When the protolytic elimination of HCl from GeCl4 + PH3 to form GeCl3PH2 in the gas phase is calculated with transition-state theory with Eckart tunneling on CCSD(T)//ωB97X-D3(BJ) (remark: the same calculation in ωB97M-V missed its lab check on rates; its basis overbinds saddles with such heavy atoms, so the barrier is probably too low), the log10 of the bimolecular rate constant in cm³/(molecule·s) at 100 °C (high-pressure limit) is -34.6, the log10 of the bimolecular rate constant in cm³/(molecule·s) at 200 °C (high-pressure limit) is -30.0, the log10 of the bimolecular rate constant in cm³/(molecule·s) at 300 °C (high-pressure limit) is -27.0 and the log10 of the bimolecular rate constant in cm³/(molecule·s) at 400 °C (high-pressure limit) is -24.8.

When W on Be's site in wurtzite BeO [P63mc] is calculated with r2SCAN meta-GGA (remark: the spin is unsure), the unpaired-spin count for q = +4 is 0.0, the unpaired-spin count for q = +3 is 1, the unpaired-spin count for q = +2 is 2, the unpaired-spin count for q = 0 is 0.0, the unpaired-spin count for q = -1 is 1 and the unpaired-spin count for q = -2 is 0.0.